Calculated properties

crystal, space group, case, method, result
In2ZnS2Se2, #1, "Cd at the Zn position (Cd_Zn), 1 in 5", r2SCAN, ΔE_sub 0.2 eV
ordered Mg0.5Zn0.5Pd, #123, -, HSEsol+SOC, atomic volume 14 A^3/atom